## monoclinic GeSi₂N₄ (Pm, no. 6), neutral Ge vacancy defect (site 2 of 2), 42-atom cell
PBEsol results
mean outward displacement of first-shell atoms from the defect site: 0.007 Å
maximum host-atom displacement Δr_max: 0.202 Å

## hexagonal NbHfTe₄ (P6̄m2, no. 187), neutral Hf antisite on the Nb site, 24-atom cell
rev-vdW-DF2 results
mean outward displacement of first-shell atoms from the defect site: 0.062 Å
maximum host-atom displacement Δr_max: 0.123 Å

## rhombohedral LiHgP (R3m, no. 160), neutral Hg vacancy defect, under +3% of biaxial strain in the (111) plane, 24-atom cell
PBE results
mean outward displacement of first-shell atoms from the defect site: 0.033 Å
maximum host-atom displacement Δr_max: 0.311 Å

## galena (PbS) (Fm3̄m, no. 225), neutral S vacancy defect, 32-atom cell
r²SCAN results
mean outward displacement of first-shell atoms from the defect site: -0.063 Å
maximum host-atom displacement Δr_max: 0.063 Å